Compound; Space group; Method; Enthalpy of formation [eV atom⁻¹]
La2Ir3NiAs4; P-4m2; r2SCAN meta-GGA; -0.91